{"formula": "Ga3TeS2", "case": "two-dimensional structure, uniaxial strain of +1.5% in the sheet plane, transverse to the shortest primitive vector", "xc": "HSE06@PBE", "theoretical minimum vertical band gap [eV]": 2.264}
{"formula": "orthorhombic ordered Ge0.25Si0.75", "sg": "Pmma", "xc": "PET-OMAD-S (machine-learned potential)", "volume [Å³/atom]": 20.6}
{"formula": "cubic In4Sb3N", "sg": "P-43m", "xc": "PBEsol", "wavenumber of the lowest-lying optical phonon at the Brillouin zone centre (negative if imaginary) [cm⁻¹]": 39.51}
{"formula": "NbRuMo", "sg": "P3m1", "xc": "revPBE", "average DOS within approximately ±0.2 eV of the Fermi level [states/eV per atom]": 1.286, "avg. Fermi velocity vF [10⁵ m/s]": 3.627}
{"formula": "monoclinic Co2PtIrSi4", "sg": "Pm", "xc": "PBEsol", "mean distance d_avg of the 10 nearest atoms from the Ir site [Å]": 2.605}
{"formula": "NbWCN", "sg": "P3m1", "xc": "PBE", "unit-cell edge length a [Å]": 2.937, "unit cell dimension c [Å]": 5.754, "ρ_calc [g/cm^3]": 11.70, "mean distance to the closest neighbouring atom [Å]": 2.200}
{"formula": "trigonal ordered Mg0.25Cd0.5Zn0.25S", "sg": "P3m1", "case": "+0.5% (0001) biaxial strain", "xc": "PBEsol", "wavenumber of the lowest-lying optical phonon at the Brillouin zone centre (negative if imaginary) [cm⁻¹]": 33.70, "direction-averaged optical dielectric constant": 5.597, "static refractive index n(0) averaged over directions": 2.366}
{"formula": "Sn2GeSi5", "sg": "Cmm2", "xc": "GFN1-xTB (tight binding)", "remark": "without LO-TO splitting", "top zone-centre optical mode [cm⁻¹]": 467}
{"formula": "trigonal ordered Cd0.5Zn0.5S", "sg": "P3m1", "case": "-4.5% biaxial strain in (0001), no Poisson relaxation", "xc": "Stillinger-Weber (force field)", "strain energy per atom [meV atom⁻¹]": 51.69, "mean in-plane normal stress in the tension-positive convention [GPa]": -8.641}
{"formula": "hexagonal ordered NbS1.5Se0.5", "sg": "P-6m2", "case": "P3m1 ordered phase, 15% dissimilar pairs", "xc": "PBE+D3(BJ)", "volume [Å³/atom]": 19.3}
{"formula": "rhombohedral AgAuSSe", "sg": "R3m", "xc": "PBE", "average DOS within approximately ±0.2 eV of the Fermi level [states/eV per atom]": 0.826, "avg. Fermi velocity vF [10⁵ m/s]": 4.541}
{"formula": "tetragonal TiWRu2", "sg": "P4/mmm", "xc": "WC", "average DOS within approximately ±0.2 eV of the Fermi level [states/eV per atom]": 0.695, "avg. Fermi velocity vF [10⁵ m/s]": 4.714}